Calculated properties

harmonic transition-state theory on optB88-vdW//rev-vdW-DF2 gives the reaction H2O* + Br* → HBr* + OH* on Mo(111) (remark: the same calculation in rev-vdW-DF2 missed its lab check on barriers; the saddle is mainly another motion than the bond's breaking) a base-10 logarithm of the per-site forward rate constant in s⁻¹ at 200 °C and unit coverages of -2.4, a base-10 logarithm of the per-site forward rate constant in s⁻¹ at 300 °C and unit coverages of 0.1, a base-10 logarithm of the per-site forward rate constant in s⁻¹ at 400 °C and unit coverages of 1.9 and a log10 kb (s⁻¹ per site, unit coverages) at 300 °C of 11.8.

harmonic transition-state theory on RPBE//rev-vdW-DF2 predicts that CH₃CH₂C* → CH₃CHC* + H* on Ru(0001) has a log10 of the forward rate constant in s⁻¹ at 200 °C of 8.1, a log10 of the forward rate constant in s⁻¹ at 300 °C of 8.9, a log10 of the forward rate constant in s⁻¹ at 400 °C of 9.5 and a log10 kb (s⁻¹ per site, unit coverages) at 300 °C of 8.2.